formula & system & theory & remark & result \\
\hline
OH-terminated amorphous HfO$_2$ (6.7 OH nm⁻²) & reaction O-H* + Y(MeCp)3 → O-Y(MeCp)2* + MeCpH (Y(MeCp)3 = tris(methylcyclopentadienyl)yttrium) at a full inhibitor layer of butanethiol (bound by BuSH + OH* → C4H9S* + H2O; 3.3 per nm²), 1.19 nm² cell & optB88-vdW//r²SCAN+rVV10 & not checked against measurements; a spectator ligand has slipped on or left its metal; a surface atom is drawn up, over an unknown barrier; an unconfirmed saddle; one patch of a glass that a learned potential made & E$_{TS}$ relative to the separated reactants 0.79 eV; ΔE$_{TS}$, inhibited minus uninhibited surface, each at its best site 1.93 eV \\
bare (110) face of tungsten & reaction C6H13F3NSi* → C3H4F3* + C3H9NSi* at a full inhibitor layer of (dimethylamino)dimethyl(3,3,3-trifluoropropyl)silane (bound by SiMe2(C2H4CF3)(NMe2) → SiC6H13NF3* + CH3*; 1.3 per nm²), 1.48 nm² cell & r²SCAN+rVV10 & this method missed its lab check on layers' densities and losses & activation energy (E$_{act}$) 0.72 eV \\
a-MoO$_3$ surface (4.1 OH nm⁻²) representing the native oxide of molybdenum & reaction O-H* + Ru(tmm)(CO)3 → O-Ru(CO)3(tmm·H)* (Ru(tmm)(CO)3 = tricarbonyl(trimethylenemethane)ruthenium) at a full inhibitor layer of bis(dimethylamino)dimethylsilane (bound by SiMe2(NMe2)2 + H* → SiC4H12N* + C2H7N; 2.0 per nm²), less one molecule per cell,, 1.46 nm² cell & rev-vdW-DF2//r²SCAN+rVV10 & not checked against measurements; one patch of a glass that a learned potential made & reaction energy from the separated reactants to the adsorbed products -1.14 eV \\
bare (110) face of molybdenum & reaction Si(OH)(OtBu)3 → Si(OtBu)3* + OH* (Si(OH)(OtBu)3 = tris(tert-butoxy)(hydroxy)silane) at a full inhibitor layer of aniline (bound by aniline → C6H6N* + ½ H2; 2.6 per nm²), 1.54 nm² cell & rev-vdW-DF2//r²SCAN+rVV10 & not checked against measurements; an unconfirmed saddle; the inhibitors move aside, over an unknown barrier & E$_{TS}$ relative to the separated reactants 2.41 eV; activation barrier from the adsorbed state 3.25 eV; ΔE$_{TS}$, inhibited minus uninhibited surface, each at its best site 3.99 eV \\